Simulation summary

Compound, Space group, Case, Theory, Remark, Specific surface energy [J/m²]
(1 1 0)-oriented Rb2HfO3 surface, Cmcm, -, r²SCAN, -, 0.39
NiAs-type MgS, P63/mmc, (11-24) surface, r²SCAN, -, 0.76
(0 1 0)-oriented Ti2VC3 surface, Immm, -, r²SCAN, -, 1.53
(2 1 0)-oriented Ba6Sn2NH surface, Fm-3m, -, r²SCAN, -, 0.56
(0 1 0)-oriented Bi8SiF6 surface, C2/c, -, r²SCAN, -, 0.12
(1 1 1)-oriented Mg6In2N surface, P4/mmm, -, r²SCAN, -, 0.77
(1 0 0)-oriented MnScGaS4 surface, Pnma, -, r²SCAN, -, 0.61
(1 1 -1)-oriented Cd2In6Sn2AsP9 surface, C2, -, r²SCAN+rVV10, may be polar, 0.90
SiTe2 (silicon ditelluride), I-42d, (1 1 2) surface, r²SCAN+rVV10, -, 0.53
Ba2Sn, P63/mmc, (11-22) surface, r²SCAN, perhaps lowered by a distortion, 0.47
(1 0 0)-oriented KBa3AgHgSb2 surface, Pmm2, -, r²SCAN, -, 0.42
(1 1 1)-oriented ScZr2Rh2PtIn3 surface, Amm2, -, LDA, -, 1.63
(1 1 0)-oriented Ni2In2O7 surface, Fd-3m, without spin polarization, r²SCAN+U, may be polar, 1.76
Rb2WO3(TeO3), P213, (2 1 1) surface, r²SCAN, perhaps lowered by a distortion, 0.43
(1 1 1)-oriented Hf2BN surface, Cmcm, -, r²SCAN, -, 2.09
(2 1 1)-oriented Mg5In2Ga surface, I4/mcm, -, LDA, -, 0.73